Computed values

Formula; Space group; Functional; Remark; Mixing enthalpy with respect to F-43m InN and F-43m AlN [meV atom⁻¹]
ordered Al0.75In0.25N; P-43m; LDA; doubtful: it includes the strain energy of another functional's geometry; 48.90